First-principles data

Calculations on AlCl₃ adsorbed on NiAl(110) exposing both Al and Ni atoms with optB88-vdW//rev-vdW-DF2 (remark: the same calculation in rev-vdW-DF2 missed its lab check) yield an adsorption energy (negative if bound) of -1.73 eV and a formation energy (against Al(s), HCl(g) and H2(g)) of -5.02 eV.

With RPBE-D3//r²SCAN+rVV10, we obtain for C₂H₆ adsorbed on low-cristobalite SiO₂(101) with a surface Si–CH₃ density of 4.9 nm⁻² (non-dissociative adsorption, θ = 0.61 nm⁻²) (remark: not checked against measurements) an adsorption energy (negative if bound) of -0.25 eV.

With r²SCAN on r²SCAN+rVV10 geometries, we obtain for one Xe atom in methyl-terminated OSG (SiCOH) with Me/Si ≈ 0.33 (Si₃₀C₁₀O₅₅H₃₀ cell) (diffusion bottleneck in a single cell, its center 1.5 Å from the closest atom of the guest-free glass, closest contact d(Xe–H) = 2.81 Å) (remark: not checked against measurements; the glass is a bond-switching model) a barrier to permeation (highest point of the easiest path through the glass, relative to the free gas) of 1.38 eV and a barrier to diffusion (highest point of the easiest path through the glass, relative to the lowest site) of 1.35 eV.

With r²SCAN+rVV10, we obtain for a bilayer of H-MoSTe (S-Mo-Te from the bottom) on WSe2 sliding from AbA BcB to AbA CaC stacking (anion positions in capital letters, lowest plane first, strained to remove the lattice mismatch) (remark: not checked against measurements) a lattice constant of 3.325 Å, a biaxial strain of the WSe2 layer of 0.66 %, a biaxial strain of the H-MoSTe (S-Mo-Te from the bottom) layer of -0.74 %, a magnitude of the electrostatic potential step across a lone H-MoSTe layer on this lattice of 1.536 V, a change in the electrostatic potential step (vacuum above minus below) of 132.1 mV and a switchable 2D polarization (half the magnitude of the change in the vertical dipole per area) of 0.585 pC/m.

With optB88-vdW//rev-vdW-DF2, we obtain for the reaction Ti(NH3)Br3* → Ti(NH2)Br3* + H* on N/Ti-terminated TiN(100) (remark: the same calculation in rev-vdW-DF2 missed its lab check) an activation barrier from the adsorbed reactant of 0.52 eV.

Calculations on outdiffusion of carbon at the IrSi(011) surface with Si termination (axes b < a < c, 1.3 C atoms/nm², from its most stable site up to 2.15 Å deep to that on the surface) with BEEF-vdW on rescaled rev-vdW-DF2 geometries (remark: not checked against measurements; a whole plane shifted sideways, so it may depend on the slab's size) yield an overall barrier (without zero-point energy) of 0.76 eV.

With r²SCAN+rVV10, we obtain for the reaction SiH2(g) + CH3* → CH2(SiH3)* (insertion in a surface bond) at a surface C atom at a step's edge on H-precovered 4H-SiC(0001) surface with bilayer steps, bare only where the reaction needs open sites (next to an H-covered C atom, in-plane cell area 2.62 nm²) a length of the new Si-C bond in the product of 1.90 Å and a length of the new Si-H bond in the product of 1.48 Å.

With r²SCAN on HSE06 geometries, we obtain for C on N's site next to interstitial H in wurtzite AlN [P63mc] (charge -1, spin 1/2, about Cs symmetry, nucleus: C with 1 H at 1.76 Å and 4 Al at 1.91 to 1.96 Å, part of the defect, 1.76 Å from the atom with the most spin) (remark: this charge is never the stable one) a net spin on the atom (in its Voronoi cell) of 0.245 electrons.